Computed values

| compound | symmetry | case | method | result |
|---|---|---|---|---|
| HgPbSe<sub>2</sub> | P3m1 | wavelength: 980, thickness: 1000, diameter: 20, bias: 1, gap: HSE06, bands: hse06 | a photodiode's simulation (drift-diffusion, with HSE06's gap and carriers and r2SCAN+rVV10's spectrum) | PD bandwidth 1.99 GHz; quantum efficiency under 980 nm illumination 56 %; bandwidth × quantum efficiency 1.12 GHz; J<sub>sat</sub> 572.8 A/cm² |
| Ra2TiSnO6 | Fm-3m | - | HSE06 hybrid DFT | calculated energy gap 4.27 eV |
| GeTe<sub>3</sub>O<sub>8</sub> | Ia-3 | - | r2SCAN meta-GGA | G-modulus 50 GPa; Young's modulus (Y) 109 GPa |
| SnHg<sub>2</sub>Ag<sub>3</sub>CsAs<sub>4</sub>Te<sub>2</sub>Se<sub>10</sub> | P1 | - | Boltzmann equation in r2SCAN+rVV10 | r2SCAN BTE mode-averaged phonon linewidth normalized by frequency at 300 K 8.20 % |
| BiDy<sub>2</sub>PrCs<sub>4</sub>SeS<sub>7</sub>(100) surface | Cm | - | r2SCAN meta-GGA | surface energy σ 0.32 J/m2 |
| BaBe8As2P4 | I-4m2 | - | r2SCAN+rVV10 | bulk elastic modulus 85 GPa |
| Sc<sub>3</sub>LiO<sub>3</sub>N | Pm-3m | - | DFT (PBEsol) | volume per atom 10.3 Å^3/atom |
| IrMn<sub>3</sub> | P6<sub>3</sub>/mmc | - | r2SCAN meta-GGA | TDDFT absorption depth at 30.4 nm 20.6 nm; TDDFT absorption depth at 58.4 nm 6.6 nm; reflectivity at 30.4 nm (TDDFT) 0.59 %; reflectivity at 58.4 nm (TDDFT) 14.9 % |
| Al<sub>2</sub>Zn<sub>15</sub>Y<sub>2</sub> | R-3m | - | r2SCAN meta-GGA | net spin moment 0.00 μB per atom |
| Ba3SiO5 | I4/mcm | - | HSE06 hybrid DFT | calculated minimum direct band gap 5.05 eV |
| PbAc<sub>2</sub>Se | Cmcm | - | r2SCAN+rVV10 | density ρ 8.92 g/cm³; energy relative to competing phases 95 meV atom⁻¹; atomisation energy per atom 4.77 eV/atom; density of states at the Fermi level 0.62 per eV per atom |
| InAgSiTe<sub>4</sub> | I-4 | temperature: 900, carriers: electrons, doping: 19 | r2SCAN meta-GGA | longitudinal elastic constant supplied to AMSET 52 GPa |